Simulation summary

Compound; Space group; Case; Functional; Remark; Result
(100)-oriented orthorhombic MoCo₃ surface; Pmmn, No. 59; 4.0 Å thick film; optB88-vdW; -; work function 4.9 eV
(112̄0)-oriented hexagonal Ti₂SnN surface; P6₃/mmc, No. 194; 4.7 Å thick film; r2SCAN; -; density of states within about 0.2 eV of the Fermi level 0.723 states/eV per atom
Al2SSe2; I41md; As substituting for S, 1 in 6; HSE12; -; "calculated widest gap near the Fermi level 2.071 eV; calculated gap between filled and empty levels 2.071 eV; net spin moment of the cell 1 μB; largest spin moment on one atom 0.433 μB"
trigonal Au₃Ag₃In₂; P3m1, No. 156; neutral Ag-on-In antisite (AgIn) (next to 3 Ag and 6 In), 32-atom host supercell, chemical potentials taken from the elemental phases; r2SCAN; doubtful; defect formation energy -0.5 eV